First-principles data

V2Te3 (P-1) | r2SCAN | cell volume per atom 25.3 Å³/atom
Sr<sub>3</sub>AsN (C2/m) | r²SCAN+rVV10 | cell volume per atom 26.2 Å³/atom